## tantalum diarsenide (C2/m), neutral interstitial P atom (P<sub>i</sub>), As-rich case, periodic cell with 36 atoms
DFT-r2SCAN results
formation enthalpy: 4.6 eV

## Rb2K4SbBi (P-6m2)
DFT-PBEsol results
ΔE<sub>f</sub>: -0.4 eV atom⁻¹

## HfTaAu (P4/nmm), (100) surface, 5.1 Å film
DFT-r2SCAN results
average distance from each atom to its closest neighbor: 2.779 Å
separation of the film's two opposite outermost atomic planes: 3.448 Å
closest atom–atom distance: 2.730 Å

## Na3FeF6 (P21/c), Zn substituting for Fe, 1 in 4
r2SCAN+rVV10 results
remark: doubtful: the moment doesn't fit the electron count, so bands are partly filled on this k-mesh
total magnetization of the cell: 14.44 Bohr magnetons
largest local magnetic moment (spin contribution): 4.096 Bohr magnetons